Calculated properties

formula  case  method  remark  result
about 20 Å of melt-quenched TaN sandwiched between fcc Ir(111) contacts  lowest-energy of 3 small models, layers bottom-up, close-packed directions parallel, leads aligned  PBEsol  the same calculation in r2SCAN missed its lab check; a learned potential made the glass  minimum rigid work of separation over all cuts 4.27 J/m^2; relaxed work of separation at the weakest rigid cut 4.02 J/m^2; rigid work of adhesion of the bottom Ir/TaN interface 6.20 J/m^2; unrelaxed Wad, TaN/upper Ir 6.27 J/m^2
H-terminated Si(111)  reaction PH3(g) + H* → PH2* + H2(g) (exchange with a surface group; the two bonds swap partners) at a surface Si atom, surface supercell of 1.15 nm²  r2SCAN+rVV10  -  zero-point vibrational energy (ZPVE) correction to the barrier height, measured from the adsorbed state -0.08 eV; zero-point correction to ETS, with the separated reactants as the zero of energy -0.05 eV; zero-point vibrational energy (ZPVE) correction to the adsorption energy of the reactant before it reacts 0.03 eV; ZPE(separated products) − ZPE(separated reactants) -0.10 eV
Nb(110) with 7.3×10¹⁴ cm⁻² F adsorbed on the terrace  etch step *NbF2 + *F → NbF3(g) (the Nb is an adatom, and takes F from the terrace), cell area 1.23 nm²  r2SCAN+rVV10  -  ZPVE correction to the reaction barrier -0.02 eV
Pt5 cluster adsorbed on clean TaC(100)  lowest in energy among the heaped or upright isomers  r2SCAN+rVV10  -  min. d(Pt–Pt), intracluster 2.67 Å; distance to the nearest surface C atom 1.98 Å; total Bader charge of the cluster -1.83 e; net Hirshfeld spin moment of the cluster 0.0 μB; E_adh (vs. isolated cluster at its as-adsorbed geometry, positive if bound) 14.27 eV